Calculated properties

crystal; system; theory; remark; Gibbs energy ΔG at 25 °C of the third intermediate referenced to the separated reactants (uncleaved bond, new ligand other than water at the metal centre) [kJ mol⁻¹]; fourth transition-state free energy with respect to infinitely separated reactants (titanium–oxygen bond cleavage, 25 °C) [kJ mol⁻¹]; Gibbs energy ΔG of the post-reactive complex relative to the reactants at infinite separation (25 °C) [kJ mol⁻¹]
the aqueous cleavage of the Ti-O bond of Ti(OH)3-OSi(OH)3 (a cluster model of a silicate of Ti) by H3PO4; 3 further explicit waters, etchant at 1 mol/L, a path on which the metal first binds the new group; r2SCAN-D4/SMD//B3LYP-D4; "this method missed its lab check; includes the metal's uptake of water; the metal may hold too few waters; forms with a further bridge, which can be much lower, were left out"; -16.7; -2.3; -26.5